DFT results

* zinc-blende ZnSe, P at an interstitial site: G0W0@r2SCAN + r2SCAN relaxation energies (remark: a lower state may be missing; a charge may not be stable; the host's gap may be too narrow; not converged with the cell's size; not checked against measurements) double donor level (+2/+1) above E$_v$ 0.42 eV
* ferroelectric orthorhombic hafnium dioxide, Ru at an interstitial site: HSE06 (remark: a lower state may be missing; less sure for a partly filled d or f shell; a charge may not be stable; the host's gap may be too narrow; this method missed its lab check) double donor level (+2/+1) above E$_v$ 3.65 eV, double donor level (+2/+1) below E$_c$ 2.43 eV, donor level (+1/0) above E$_v$ 3.65 eV, donor level (+1/0) below E$_c$ 2.43 eV
* CN on Te's site in free-standing monolayer 2H-MoTe2: r2SCAN+rVV10 (remark: such values missed their lab check) double acceptor level (-1/-2) above E$_v$ 1.70 eV, double acceptor level (-1/-2) below E$_c$ -0.52 eV, position of the -1/-2 defect transition level relative to E$_{vac}$ -3.38 eV
* alpha-Al2O3 (R-3c), P on O's site, net spin 1 μB at charge +4 and 0 μB at charge +3: r²SCAN (remark: it has rearranged away from the named sites; an unsure charge correction; this method missed its lab check) transition level (+4/+3) above E$_v$ 2.25 eV, transition level (+4/+3) below E$_c$ 4.91 eV
* zeta-niobia, Mg at an interstitial site: r2SCAN with HSE06 band edges + a polaron self-interaction correction (remark: a lower state may be missing; the host's gap is unsure) double donor level (+2/+1) above E$_v$ 3.74 eV, double donor level (+2/+1) below E$_c$ 0.32 eV
* freestanding 1T-HfSe$_2$ monolayer with one Bi adatom: r2SCAN+rVV10 (remark: depends on the cell's size; the carrier is lower when delocalised; such values missed their lab check) acceptor level (0/-1) above E$_v$ 1.25 eV, acceptor level (0/-1) below E$_c$ -0.29 eV, position of the 0/-1 defect transition level relative to E$_{vac}$ -4.65 eV
* GeAsSe (Pnna), interstitial O: DD-RSH-CAM (remark: a lower state may be missing; this method missed its lab check) transition level (0/-2) above E$_v$ 2.08 eV, transition level (0/-2) below E$_c$ 0.40 eV
* ordered Hf$_{0.5}$Zr$_{0.5}$O$_2$ (No. 65), Na substitutional on Zr: r2SCAN with HSE06 band edges + a polaron self-interaction correction (remark: a charge may not be stable; the host's gap may be too narrow; the carriers probably lie mostly on the host's atoms) triple acceptor level (-2/-3) above E$_v$ 1.05 eV, triple acceptor level (-2/-3) below E$_c$ 4.25 eV
* zinc-blende Si$_{0.5}$Ge$_{0.5}$ (No. 216), Si-site vacancy adjacent to a B substitutional on Ge, ordered alloy, total magnetic moment 0 μB for q = +1 and 1 μB for q = 0: HSE06 donor level (+1/0) above E$_v$ 0.13 eV, donor level (+1/0) below E$_c$ 0.96 eV
* freestanding 1T-SnS$_2$ monolayer with one Hf adatom: r2SCAN+rVV10 (remark: depends on the cell's size; the same atoms are lower as another defect; such values missed their lab check) donor level (+1/0) above E$_v$ 1.43 eV, donor level (+1/0) below E$_c$ 0.52 eV, position of the +1/0 defect transition level relative to E$_{vac}$ -5.68 eV
* diamond-cubic germanium, Au substitutional, M$_{tot}$ = 1 μ_B at q = 0, M$_{tot}$ = 0 μ_B at q = -1: r²SCAN (remark: the spin is unsure; depends on the cell's size; this method missed its lab check) acceptor level (0/-1) above E$_v$ 0.20 eV, acceptor level (0/-1) below E$_c$ 0.25 eV; vs measured: Ge (Fd-3m): defect level above the valence band = 0.15 eV (for Au, first acceptor level), defect level below the conduction band = 0.04 eV (for Au, acceptor, substitutional)
* wurtzite aluminum nitride (No. 186), P substitutional on N, ground-state configuration in each charge state: HSE06 (remark: not checked against measurements) donor level (+1/0) above E$_v$ 0.96 eV, pressure derivative of the (+1/0) level position above the valence-band maximum 6 meV/GPa, rate of change with pressure of E$_C$ − E$_T$ for the (+1/0) level 37 meV/GPa
* extra Ga atom at an interstitial site inside free-standing monolayer GaS: HSE06 (remark: the defect holds the carrier little better than the perfect sheet does; such values missed their lab check) double donor level (+2/+1) above E$_v$ -0.64 eV, double donor level (+2/+1) below E$_c$ 3.88 eV, position of the +2/+1 defect transition level relative to E$_{vac}$ -7.42 eV
* magnesium aluminum oxide spinel, As substitutional on Al: DD-RSH-CAM (remark: the host's gap may be too wide) transition level (+2/0) above E$_v$ 5.40 eV, transition level (+2/0) below E$_c$ 3.83 eV, transition level (0/-2) above E$_v$ 7.36 eV, transition level (0/-2) below E$_c$ 1.87 eV
* beta-silicon nitride, Ir substitutional on Si, M$_{tot}$ = 0 μ_B at q = -3, M$_{tot}$ = 1 μ_B at q = -4: HISS (remark: an unsure charge correction; this method missed its lab check) transition level (-3/-4) above E$_v$ 5.14 eV, transition level (-3/-4) below E$_c$ 1.48 eV
* monoclinic zirconium oxide, Cl at an interstitial site: DD-RSH-CAM (remark: a lower state may be missing; this method missed its lab check) transition level (+3/+1) above E$_v$ 1.95 eV, transition level (+3/+1) below E$_c$ 4.34 eV